{"formula": "NbWMo6", "sg": "P4/mmm", "case": "neutral tungsten-site vacancy (V_W), supercell size: 32 atoms", "xc": "r2SCAN", "mean outward shift of the defect site's first shell of neighbours [Å]": -0.023, "largest shift of a host atom [Å]": 0.032}
{"formula": "La3TlC", "sg": "Pm-3m", "case": "neutral carbon-site vacancy (V_C), supercell size: 35 atoms", "xc": "r2SCAN", "mean outward shift of the defect site's first shell of neighbours [Å]": 0.103, "largest shift of a host atom [Å]": 0.149}
{"formula": "Sn4PtS10", "sg": "P-3m1", "case": "neutral Sn vacancy (site 2 of 2), 45-atom cell, from the pure elements", "xc": "rVV10", "defect formation energy [eV]": 2.8}
{"formula": "Cu3Al2GaTe6", "sg": "P31m", "xc": "r2SCAN", "volume [Å³ per atom]": 28}
{"formula": "Cu6ZnO8", "sg": "Fm-3m", "case": "aluminum-for-zinc substitution (Al_Zn), 1 out of 4", "xc": "r2SCAN+rVV10", "density of states within about 0.4 eV of the Fermi level [states/eV per atom]": 0.442}
{"formula": "A15 Nb3Pt", "sg": "Pm-3n", "case": "magnesium-for-platinum substitution (Mg_Pt), 1 out of 8", "xc": "r2SCAN+SOC", "substitution energy [eV]": 2.5}
{"formula": "kotulskite (palladium monotelluride)", "sg": "P63/mmc", "xc": "optB88-vdW", "density of states within about 0.4 eV of the Fermi level [states/eV per atom]": 0.513}
{"formula": "Pb2ZrTiO6", "sg": "Cm", "xc": "r2SCANh", "calculated widest gap near the Fermi level [eV]": 3.901, "calculated gap between filled and empty levels [eV]": 3.901}
{"formula": "CaLa5S8", "sg": "I-4", "case": "zirconium-for-lanthanum substitution (Zr_La) (site 1 of 2), 1 out of 10", "xc": "vdW-DF-cx", "substitution energy [eV]": 2.2}
{"formula": "ordered Cd0.5Zn0.5Te", "sg": "P3m1", "xc": "r2SCAN", "shear modulus (Hill average) [GPa]": 18.24, "Young's modulus (Hill average) [GPa]": 48.07, "elastic constant C11 [GPa]": 67.64, "elastic constant C12 [GPa]": 32.82, "elastic constant C13 [GPa]": 26.88, "elastic constant C33 [GPa]": 87.99}
{"formula": "Y3Pd2", "sg": "R-3", "case": "zirconium-for-yttrium substitution (Zr_Y) (10-fold site), 1 out of 18", "xc": "PBEsol", "substitution energy [eV]": 0.6}
{"formula": "Mg6Sb2N", "sg": "Fm-3m", "xc": "PET-MAD-S 1.6 (machine-learned potential)", "shear modulus (Hill average) [GPa]": 21.92, "Young's modulus (Hill average) [GPa]": 58.18, "elastic constant C11 [GPa]": 81.76, "elastic constant C12 [GPa]": 43.05, "elastic constant C44 [GPa]": 23.82, "highest zone-centre vibration of the computed cell [cm⁻¹]": 447.0}
{"formula": "Bi2Sb2SeTe5", "sg": "Imm2", "xc": "PBEsol", "density of states within about 0.4 eV of the Fermi level [states/eV per atom]": 0.594}
{"formula": "Ag2TeI4", "sg": "I4/m", "xc": "N12-SX", "calculated band gap [eV]": 2.4}
{"formula": "TaMoSe2Te2", "sg": "P3m1", "case": "arsenic-for-tellurium substitution (As_Te) (site 1 of 4), 1 out of 12", "xc": "SevenNet-l3i5 (machine-learned potential)", "remark": "doubtful: it includes the strain energy of another functional's geometry", "substitution energy [eV]": 0.2}
{"formula": "ordered Rb0.8K0.2F", "sg": "I4/m", "xc": "SevenNet-0 (machine-learned potential)", "elastic constant C44 [GPa]": 12.18, "Poisson's ratio (Hill average)": 0.290, "longitudinal speed of sound in a polycrystal [km/s]": 3.551, "transverse speed of sound in a polycrystal [km/s]": 1.931, "elastic Debye temperature [K]": 226.0}